First-principles data

Pd4In3Sn2 in #12 by HISS → theoretical band-gap energy 0.0 eV
Pb6S2SeTe3 in #47, biaxially strained by +1.5% in the (001) plane by BEEF-vdW (remark: doubtful: the gap is so narrow that the bands may be crossed or inverted) → theoretical band-gap energy 0.1 eV
MgAg2GeSe4 in #42 by MS1 → theoretical band-gap energy 0.5 eV
C in C2/m by r2SCANh → theoretical band-gap energy 4.6 eV [experimental value: C (phase not stated): band gap 5.48 eV (0 K, indirect)]
Chevrel-phase Mo3S4, at 6 gigapascals by HSE → theoretical band-gap energy 0.0 eV [experimental value: Mo3S4 (Mo6PbS8 type, R-3) at ambient pressure: band gap 0 eV (a metal, no gap)]
MnB4 in #58, +1.5% [001] uniaxial strain, lateral dimensions fixed by v2-sregTM → theoretical band-gap energy 0.0 eV
Sr2Pt6Sn in C2/m by r²SCAN → theoretical band-gap energy 0.0 eV
kesterite Cu2ZnSiS4 in I-4 by HSE → theoretical band-gap energy 3.0 eV [experimental value: Cu2ZnSiS4 (phase not stated): optical gap 3.25 eV (300 K, unpolarized light, optical absorption)]
SnSi2 in #53, uniaxial strain ∥ [010]: +1% by HSE → theoretical band-gap energy 0.0 eV
lakargiite (CaZrO3) by B3PW91 → theoretical band-gap energy 6.0 eV
YGa5AlN7 in #160, cell parameters taken from YSc5AlN7 by SCAN → theoretical band-gap energy 0.7 eV
Cs2ScI5 in #123, +1.5% [001] uniaxial strain, lateral dimensions fixed by HSE → theoretical band-gap energy 3.1 eV